Calculated properties

[LDA] PtRh in P6̄m2: basal-plane ρλ = 4.243 10⁻¹⁶ Ω m², ρ × λ parallel to the c axis = 3.462 10⁻¹⁶ Ω m²